r²SCAN predicts that CaRu₄O₈ (No. 87) has a density of 6.95 g/cm³, a cohesive energy of 5.27 eV/atom and a states at Fermi level of 0.373 per eV per atom.

r²SCAN gives tungsten digermanide (No. 139) a density of 12.10 g/cm³, an energy above competing phases of 127 meV/atom, a cohesive energy of 5.12 eV/atom and a states at Fermi level of 0.19 per eV per atom. When it is measured, the density is 12.1 g/cm³ (MoSi2 type, X-ray density, Ge-rich limit of homogeneity range, X-ray powder diffraction).

r²SCAN predicts that LuRuB₂ (No. 62) has a density of 10.42 g/cm³, an energy above competing phases of -16 meV/atom, a cohesive energy of 6.46 eV/atom and a states at Fermi level of 0.58 per eV per atom.

r²SCAN gives stannite copper zinc silicon sulfide (No. 121) a density of 4.05 g/cm³, an energy above competing phases of 5 meV/atom and a cohesive energy of 3.89 eV/atom. Experiment gives Cu2ZnSiS4 (wurtz-stannite, Pmn21) a density of 3.968 g/cm³ (300 K, X-ray).